magnesium oxide (MgO), Ga–vacancy complex (Ga_{Mg}–V_{Mg}), in its lowest form at each charge by HSEsol (remark: the supercell may bias an open shell's anisotropy; not checked against measurements) -> biaxial strain coefficient of the defect formation energy ((001) plane, tensile positive), lowest value over all orientations, charge state +1, Fermi energy at the valence-band edge -32 meV/%, biaxial strain coefficient of the defect formation energy ((001) plane, tensile positive), highest value over all orientations, charge state +1, Fermi energy at the valence-band edge 6 meV/%, strain derivative of the defect formation energy for uniaxial stress along [110] (tensile strain positive), charge state +1, EF at the VBM, minimum over defect orientations -21 meV/%, upper limit over orientations of the formation energy vs. tensile strain slope, uniaxial stress along [110], charge +1, Fermi energy at the valence band edge 3 meV/%
amorphous gallium zinc oxide (1:5 Ga:Zn) with one O replaced by F, at an O site originally bonded to Ga at 1.87 Å, Zn at 2.02 Å, Zn at 2.03 Å, Zn at 2.12 Å by DD-PBE0 (remark: a learned potential made the glass; not checked against measurements; one site in one model; one of its charges may have a lower form; the ion has left its site, so it's more like an interstitial near a neutral vacancy; includes a lasting rearrangement of the glass) -> (+/-) thermodynamic transition level below the conduction band edge -0.19 eV
bare Cu(111) surface, C atom (bonded to 3 H and O; one of 2 alike) of intact adsorbed SiMe2(OMe)2, coverage 1.14 per nm² by RPBE ΔSCF on r²SCAN+rVV10 geometries (remark: its lab check passed, but had no case like this; the hole is probably overscreened in this small cell) -> C 1s core-level binding energy relative to EF (calibrated against one experimental peak) 286.67 eV
the transition state of the gas-phase ligand exchange HfI4 + In(CH3)3 → Hf(CH3)I3 + In(CH3)2I, singlet path, step 1 of 2 by ωB97X-D3(BJ) -> magnitude of ν_imag 23 cm^-1, overall charge on the first reactant's atoms by Hirshfeld (stockholder) partitioning 0.21 e
uncovered (111) face of Y2O3 in its bixbyite form, F atom (in F5Mo; bonded to Mo, and to Y of the surface) of reacted MoF6 (split into F5Mo (on O and Y) and F (on Y)), coverage 0.52 per nm² by r²SCAN on r²SCAN+rVV10 geometries (remark: other products may be lower) -> F Bader charge (ground state) -0.68 e
hydroxylated monoclinic ZrO2(-111), with 4.5 bridging OH per nm², Cl atom (in C10H10ClHf; bonded to Hf; accepting an H bond from O) of reacted HfCp2Cl2 (split into C10H10ClHf (on O) and Cl (on Zr)), coverage 0.75 per nm² by PBEsol ΔSCF on r²SCAN+rVV10 geometries (remark: not checked against measurements; other products may be lower) -> core-level Cl 2p3/2 binding-energy shift (relative to Cl bonded to Hf in gaseous HfCp2Cl2) -0.51 eV
amorphous In-Zn oxide (In:Zn = 2:1), In atom (bonded to 5 O; 2.88 Å from the defect) at an O vacancy holding two H (charge +2; as one H on metal and a hydroxyl; the missing O was bonded to 4 In; nearest metals In at 1.9 Å, In at 2.0 Å, In at 2.4 Å, In at 2.6 Å and In at 3.3 Å) by r2SCAN meta-GGA (remark: not checked against measurements; a learned potential made the glass; includes a lasting rearrangement of the glass; without the cell's charged background, about 0.2 eV higher per unit of positive charge; with the core hole its sign may differ) -> initial-state indium 1s core-electron binding energy minus its mean value in the film without defects 0.47 eV, initial-state indium 1s core-electron binding energy minus that of the same atom without the defect 0.12 eV
theta-alumina, F–vacancy complex (F_{O}–V_{O}), charge 0, spin 1/2, on the O site with 3 Al at a mean 1.83 Å and the O site with 3 Al at a mean 1.79 Å, about C1 symmetry by DD-PBE0 on HSE06 geometries -> spin population summed over all Al atoms 0.69 electrons, spin population summed over all F atoms 0.04 electrons, spin population summed over all O atoms 0.27 electrons
amorphous Ta2O5 surface with OH at an areal density of 4.7 nm⁻², C atom (in C8H24N4Ta; bonded to 3 H and N; one of 8 alike) of the adsorbed product of the step O-H* + Ta(NMe2)5 → O-Ta(NMe2)4* + HNMe2, coverage 0.79 per nm² by r²SCAN on r²SCAN+rVV10 geometries (remark: one small patch, and a learned potential made the glass; the surface is metastable, as it has a lower form; the product may have lower forms) -> C Bader charge (ground state) 0.33 e, final-state Bader charge of C, including the core-hole charge -0.76 e, adsorbate's uptake of Bader electrons in response to core ionisation (overstates the charge transfer) 0.10, CLS_max − CLS_min for C 1s over like atoms (initial state) 0.65 eV
GaSb (110) surface, otherwise clean, reaction C2H5* → C2H5(g) (desorption of a radical) at a surface Ga atom, a neighbouring Sb bears nothing, 1.58 nm² cell by r²SCAN+rVV10 (remark: not checked against measurements) -> energy of desorption 1.33 eV
hafnium nitride (HfN) (space group Fm-3m, no. 225), in shear on (110) along [1-10], other stresses relaxed by r2SCAN meta-GGA -> stiffness of the softest long-wavelength acoustic mode at a shear strain of 7% 102.7 GPa
hexagonal lanthanum oxide (space group P-3m1, no. 164), Hf–Hf complex (Hf_{La}–Hf_{La}), in its lowest form at each charge by DD-r²SCAN (remark: its two charges lie on unlike sites or axes; not checked against measurements) -> (2+/0) thermodynamic transition level above the valence band edge 5.14 eV